Simulation summary

compound & space group & case & theory & remark & result \\
\hline
Cu1 Pt1 W1 & P4/nmm, No. 129 & - & PBEsol & - & DOS within ~0.2 eV of E$_{F}$ 0.445 states/eV per atom \\
C1 Ga1 Ta1 Ti1 & P-3m1, No. 164 & biaxial ε$_{∥}$ = +1.5%, (0001) plane & HSE06 & - & DOS within ~0.2 eV of E$_{F}$ 0.261 states/eV per atom; energy relative to the unstrained structure 7.820 meV/atom; mean in-plane normal stress in the tension-positive convention 5.571 GPa \\
Ba3GeN & Pm-3m & on the lattice of Ba3SnN & HISS & - & DOS within ~0.2 eV of E$_{F}$ 1.264 states/eV per atom \\
Sr3CdIn2 & P4/mmm & - & HSE06 & - & DOS within ~0.2 eV of E$_{F}$ 0.448 states/eV per atom \\
Cu2 Ir1 Ni1 & P4mm, No. 99 & - & r²SCAN & - & DOS within ~0.2 eV of E$_{F}$ 1.011 states/eV per atom; ⟨v$_{F}$⟩ 2.817 10⁵ m/s; Drude plasma energy ħω_p averaged over directions 5.063 eV; free-carrier plasma energy in the ab plane 5.519 eV; free-carrier plasma energy in the c direction 3.999 eV; ρ$_{0λ}$ averaged over transport directions 7.756 10⁻¹⁶ Ω m² \\
delafossite PdCoO$_{2}$ & R-3m, No. 166 & at p = 10 GPa & HSE06 & - & DOS within ~0.2 eV of E$_{F}$ 0.074 states/eV per atom \\
Ru1 V3 & Cmcm, No. 63 & using the Ti$_{3}$Ru cell parameters & PBEsol & - & DOS within ~0.2 eV of E$_{F}$ 0.714 states/eV per atom \\
Ir2 Nb3 Zr3 & R32, No. 155 & using the Ti$_{3}$Nb$_{3}$Ir$_{2}$ cell parameters & HSEsol+SOC & - & DOS within ~0.2 eV of E$_{F}$ 0.520 states/eV per atom \\
Hf1 Sb1 Ti1 & I4/mmm, No. 139 & - & vdW-DF3-opt2 & - & DOS within ~0.2 eV of E$_{F}$ 1.012 states/eV per atom \\
Al1 Ca1 Rh1 & P-62m, No. 189 & - & HISS & - & DOS within ~0.2 eV of E$_{F}$ 0.341 states/eV per atom \\
Au1 Cu4 Hf1 & F-43m, No. 216 & under biaxial strain of +2% in the (001) plane, other dimensions fixed & r²SCAN & - & DOS within ~0.2 eV of E$_{F}$ 0.494 states/eV per atom; energy relative to the unstrained structure 12.62 meV/atom; mean in-plane normal stress in the tension-positive convention 6.997 GPa \\
Hf3Si & I4/mmm & - & vdW-DF-cx & - & DOS within ~0.2 eV of E$_{F}$ 0.761 states/eV per atom; ⟨v$_{F}$⟩ 3.533 10⁵ m/s \\
In2 Ir1 & C2/m, No. 12 & under biaxial strain of +4.5% in the (001) plane, other dimensions fixed & r2SCAN+SOC & - & DOS within ~0.2 eV of E$_{F}$ 0.497 states/eV per atom \\
Ti2IrSi5 & C222 & - & TM & - & DOS within ~0.2 eV of E$_{F}$ 0.466 states/eV per atom \\
TiTa2W3 & Cmm2 & - & HISS+SOC & - & DOS within ~0.2 eV of E$_{F}$ 0.660 states/eV per atom \\
Cu2 Sc3 Zr1 & P4/mmm, No. 123 & biaxial ε$_{∥}$ = -2.4%, (001) plane & PBEsol & - & DOS within ~0.2 eV of E$_{F}$ 0.937 states/eV per atom; energy relative to the unstrained structure 10.03 meV/atom; mean in-plane normal stress in the tension-positive convention -3.478 GPa \\
MgRh5 & R32 & at 12 GPa & r2SCAN+D3(BJ) & - & DOS within ~0.2 eV of E$_{F}$ 1.262 states/eV per atom \\
Co1 Lu1 O1 P1 & P4/nmm, No. 129 & under biaxial strain of +1.5% in the (001) plane, other dimensions fixed & rMS-RPBEl & - & DOS within ~0.2 eV of E$_{F}$ 0.216 states/eV per atom; spin polarization P close to the Fermi level 33.33 %; largest single-site spin moment (m$_{max}$) 0.539 μB \\
Mg3 Pt2 Rh1 & P4/mmm, No. 123 & - & rVV10 & - & DOS within ~0.2 eV of E$_{F}$ 0.287 states/eV per atom \\
ordered Ba$_{0.75}$Sr$_{0.25}$ & P4/mmm, No. 123 & - & r²SCAN & doubtful: the average over energy may be far from the value at the Fermi level itself, and can even change the other way & DOS within ~0.2 eV of E$_{F}$ 1.318 states/eV per atom \\
A15 Mo3Sn & Pm-3n & +0.8% biaxial strain in the (110) plane & PBEsol & - & DOS within ~0.2 eV of E$_{F}$ 0.602 states/eV per atom; energy relative to the unstrained structure 2.558 meV/atom; mean in-plane normal stress in the tension-positive convention 3.130 GPa \\
Ba2 Sb1 & I4/mmm, No. 139 & uniaxial strain ∥ [110]: -1.5% & optB88-vdW & doubtful & DOS within ~0.2 eV of E$_{F}$ 0.619 states/eV per atom \\
C1 N1 Nb1 Ti1 & P-6m2, No. 187 & using the NbMoCN cell parameters & LAK & - & DOS within ~0.2 eV of E$_{F}$ 0.366 states/eV per atom \\
In1 Sc1 Te2 & R-3m, No. 166 & - & BEEF-vdW & - & DOS within ~0.2 eV of E$_{F}$ 0.219 states/eV per atom; ⟨v$_{F}$⟩ 2.032 10⁵ m/s \\